B20 AlPt [P2_13, no. 198], Nb-for-Pt substitution (Nb_{Pt}), 1 in every 16 substituted; HSE06 (remark: doubtful: it includes the strain energy of another functional's geometry); substitution energy: 3.56 eV
reidite (ZrSiO4), vanadium-for-Si substitution, 1 in every 4 substituted; HSE06; lattice constant a: 4.777 Å; lattice constant c: 10.48 Å; mean distance from the doped site to its 4 nearest neighbours: 1.787 Å; change in volume per atom: 2.035 %